* 4H-carborundum, La substituting for C, 4H polytype, hexagonal (h) C site, charge +3, La relaxed off the site: HSE06 hybrid DFT (remark: from a small supercell, whose images affect the defect strongly) smallest eigenvalue of the on-site force-constant matrix of La 9.4 eV/Å², middle eigenvalue of the on-site force-constant matrix of La 23.0 eV/Å², on-site spring constant k_max of lanthanum in the direction of greatest stiffness 31.8 eV/Å²